CCSD(T)//ωB97X-D3(BJ) run on gas-phase ion-pair formation e⁻ + IrMeF3 → IrMeF2⁺ + F⁻ + e⁻ (remark: not checked against measurements; a ground state's spin is unsure) finished: thermodynamic energy threshold E_thr at 0 K = 9.18 eV
r2SCAN-D4/SMD//B3LYP-D4 with 12 explicit outer waters run on the aqueous half-reaction [MoCl3(OH)(H2O)2] + H⁺ + e⁻ ⇌ [MoCl3(H2O)3] (remark: the method's mean absolute error on like measurements is 0.30 V) finished: standard reduction potential vs. SHE = 0.08 V
a mean-field microkinetic model on optB88-vdW//rev-vdW-DF2 (worse than guessing on published processes) run on thermal NiSi ALD on Ni/Si-terminated NiSi(111) using Ni(iPr-dad)2/SiH₂I₂ cycles, doses: 10 Pa for 2 s then 100 Pa for 10 s, with 5 s purges, iPr-dad: 1,4-diisopropyl-1,4-diazabutadiene (remark: this model missed its lab check; growth from the precursor alone may be false; the model has no sink for the precursor's carbon, so any that stays limits growth; some by-products' volatility is assumed; no growth of NiSi, with solid Si3N4 favoured; that may be false, as this functional puts deposition too far uphill; not yet steady) finished: net growth per cycle (GPC) of Ni at 300 °C = 0.0073 atoms/nm², net growth per cycle (GPC) of Si at 300 °C = 0.015 atoms/nm²
B3LYP-D4/C-PCM run on second transition state in the aqueous cleavage of the Ge-Ge bond of GeH2(GeH3)-GeH3 (a cluster model of germanium) by water (helped by F⁻), 3 further explicit waters, etchant at 1 mol/L, direct path with no adduct; at this point: 2 H transfers finished: r(Ge–Ge_leaving) = 4.268 Å, magnitude of the imaginary vibrational frequency = 861 cm^-1